Calculated properties

gaseous Ga(allyl)
functional: PBE0-D3(BJ)
closest Ga-C separation between the central atom and its ligands: 2.324 Å
largest Ga-C separation between central Ga and a ligand C: 2.351 Å
IAO net atomic charge on the central gallium atom: 0.30 e
Bader charge of the central Ga atom: 0.51 e

gaseous GaMe3(PMe3)⁺, doublet, cation of: trimethyl(trimethylphosphine)gallium
functional: ωB97X-D3(BJ)
shortest center-to-ligand Ga-C distance: 1.952 Å
longest Ga–C distance from the central atom to a ligand: 2.447 Å
d(Ga–P): 2.404 Å
θ$_{min}$(C–Ga–C): 97 degrees
widest C–Ga–C angle: 135 degrees
smallest angle subtended at gallium by its carbon and phosphorus neighbours: 96 degrees

gaseous GaCpCl2⁻, doublet, rearranged, anion of: dichloro(cyclopentadienyl)gallium
functional: ωB97X-D3(BJ)
distance between the closest pair of gallium and carbon atoms: 2.109 Å
distance between the closest pair of gallium and chlorine atoms: 2.275 Å

gaseous GaMe2(tBu)⁺, doublet, cation of: (tert-butyl)dimethylgallium
functional: ωB97X-D3(BJ)
shortest center-to-ligand Ga-C distance: 1.929 Å
longest Ga–C distance from the central atom to a ligand: 2.306 Å
θ$_{min}$(C–Ga–C): 106 degrees
widest C–Ga–C angle: 148 degrees

gaseous GaCp3
functional: PBE0-D3(BJ)
closest Ga-C separation between the central atom and its ligands: 2.022 Å
largest Ga-C separation between central Ga and a ligand C: 3.284 Å
IAO net atomic charge on the central gallium atom: 0.90 e
Bader charge of the central Ga atom: 1.29 e

gaseous Ga(iPrCp)3
functional: PBE0-D3(BJ)
closest Ga-C separation between the central atom and its ligands: 2.014 Å
largest Ga-C separation between central Ga and a ligand C: 3.357 Å
IAO net atomic charge on the central gallium atom: 0.88 e
Bader charge of the central Ga atom: 1.30 e